Calculated properties

| crystal | symmetry | functional | result |
|---|---|---|---|
| Ga3Se2S | C2/m, monoclinic | HSE06+D3 | computed least direct gap 2.70 eV; density 4.79 g/cm³; energy above competing phases 29 meV/atom |
| NaInSb2 | P-421m | r²SCAN+rVV10 | volume 30 Å³ per atom |
| ScTeS | C2/m, monoclinic | r2SCAN | volume 28 Å³ per atom |
| half-Heusler ThRhSb | - | HSE06 | computed band gap 1.2 eV |